DFT results

DFT (PBEsol) predicts that AuCu2 in Fd-3m (on the lattice of MgCu2) has a near-Fermi-level density of states (DOS, window half-width ≈ 0.2 eV) of 0.338 states/eV per atom. DFT-LDA gives MnCoFe2 in C2/m (+3.38% shear strain between [100] and [010]) a near-Fermi-level density of states (DOS, window half-width ≈ 0.2 eV) of 1.685 states/eV per atom, an avg. Fermi velocity vF of 2.741 10⁵ m/s and a highest spin magnetic moment among all atomic sites of 0.000 μ_B. DFT (PBE) predicts that ordered Ta0.2Nb0.8P in C2/m, No. 12 has a near-Fermi-level density of states (DOS, window half-width ≈ 0.2 eV) of 0.637 states/eV per atom. DFT-LDA predicts that Ge2YGaTe5 in R3m, No. 160 has a near-Fermi-level density of states (DOS, window half-width ≈ 0.2 eV) of 0.359 states/eV per atom.